Compound, Symmetry, Method, Energy of mixing from SiC and GeC in the P42/mnm structure [meV/atom]
Si₃GeC₄, Amm2, RPA@r²SCAN, 8.639